{"compound": "wurtzite Al0.67Sc0.33N doped with 8.33% La on the cation sites", "system": "biaxially strained (-3%) (0001) film, single Al28Sc16La4N48 SQS, coherent polarization reversal through the layered hexagonal phase", "method": "HSE06 on r2SCAN+rVV10 geometries", "calculated bandgap energy (at the transition state) [eV]": 2.70}
{"compound": "magnesium- and germanium-codoped wurtzite GaN, with 12.5% and 12.5% of cation sites occupied, respectively", "system": "fully relaxed Ga36Mg6Ge6N48 supercell, one special quasi-random structure", "method": "r2SCAN+rVV10", "remark": "the same calculation in HSE06 missed its lab check", "calculated bandgap energy (counting any defect levels) [eV]": 1.69}
{"compound": "m-HfO2 (P21/c)", "system": "polar-phase (001) in-plane lattice, ε∥ = -2%, this phase in its lowest-energy epitaxial orientation", "method": "LDA", "remark": "not checked against measurements", "calculated bandgap energy [eV]": 3.95}
{"compound": "layered hexagonal GaN doped with 33.3 cat% Er, held flat", "system": "fully relaxed Ga32Er16N48 supercell, one special quasi-random structure", "method": "LDA", "remark": "the same calculation in HSE06 missed its lab check; 4f levels left out", "calculated bandgap energy (counting any defect levels) [eV]": 1.26}
{"compound": "Hf0.5Zr0.5O2 + 6.25 at.% Ce (cation basis), orthorhombic Pbca, antipolar", "system": "Hf15Zr15Ce2O64 SQS supercell, one configuration, matched to the polar phase's (111) plane at +2% biaxial strain, own lowest-energy orientation", "method": "HSE06 on r2SCAN+rVV10 geometries", "remark": "not checked against measurements", "calculated bandgap energy (counting any defect levels) [eV]": 3.91}
{"compound": "wurtzite AlN with Sc on 29.2% of the cation sites", "system": "stress-free, one quasi-random Al34Sc14N48 cell, uniform polarization reversal through the layered hexagonal structure", "method": "HSE06 on r2SCAN+rVV10 geometries", "calculated bandgap energy (at the transition state) [eV]": 2.92}
{"compound": "wurtzite Al0.67Sc0.33N with Y on 8.33% of the cation sites", "system": "(0001) film at +3% biaxial strain, one quasi-random Al28Sc16Y4N48 cell", "method": "HSE06 on r2SCAN+rVV10 geometries", "remark": "this method missed its lab check", "calculated bandgap energy (counting any defect levels) [eV]": 3.58}
{"compound": "non-polar orthorhombic (Pbcn) HfO2 with Y on 6.25% of the cation sites, compensating vacancies on 1.56% of the O sites and uncompensated vacancies on 1.56% of the O sites", "system": "stress-free, one quasi-random Hf30Y2O62 cell", "method": "HSE06 on r2SCAN+rVV10 geometries", "remark": "not checked against measurements; an electronic state is unsure", "calculated bandgap energy (counting any defect levels) [eV]": 2.06}
{"compound": "defective TiO2 (structure type α-PbO2) with 1 O missing and 2 Ti substituted by Nd in 8 f.u.", "system": "most stable of the configurations tested, unstressed, P1 space group", "method": "HSE06 on r2SCAN+rVV10 geometries", "remark": "not checked against measurements; the α-PbO2-type cell is probably only metastable; the α-PbO2-type cell is partly reconstructed; the α-PbO2-type cell's phonons weren't tested; 4f levels left out", "calculated bandgap energy [eV]": 4.57}
{"compound": "layered hexagonal AlN doped with 25 cat% Sc, held flat", "system": "lattice-matched in plane to wurtzite (0001), biaxially strained by -2%, one SQS supercell (Al36Sc12N48)", "method": "r2SCAN", "remark": "the same calculation in HSE06 missed its lab check", "calculated bandgap energy (counting any defect levels) [eV]": 2.13}
{"compound": "TiO2 in the rutile structure with Al on 2 of the Ti sites and 1 O site left vacant in 16 formula units", "system": "lowest arrangement found, (101) film strained 50% of the way to the lattice of MoO2, space group P1", "method": "HSE06 on r2SCAN+rVV10 geometries", "remark": "not checked against measurements; the rutile cell can't hold a distortion that may lower it; for one orientation of the dopants", "calculated bandgap energy [eV]": 3.61}
{"compound": "polar orthorhombic (Pca21) ZrO2 with Sc on 6.25% of the cation sites and compensating vacancies on 1.56% of the O sites", "system": "(001) film with εxx = εyy = -1% in the film plane, one Zr30Sc2O63 SQS supercell, all polar units switched together via the tetragonal phase", "method": "HSE06 on r2SCAN+rVV10 geometries", "calculated bandgap energy (at the transition state) [eV]": 5.37}